Computed values

Task: estimate the r²SCAN+rVV10 result for an adsorbed Sn adatom on a free-standing single puckered layer of SnS (remark: an unsure charge correction; such values missed their lab check).
Answer: ε(-/2-) − Ev 1.75 eV, Ec − ε(-/2-) 0.12 eV and (-1/-2) transition level referenced to vacuum -3.21 eV

Task: estimate the RPBE result for C2H2 on Ru(0001) bearing a (2×2) quarter layer of O at hcp sites (adsorbed without dissociation, 0.99/nm²) (remark: not checked against measurements).
Answer: adsorption energy E_ads (negative = exothermic) -1.87 eV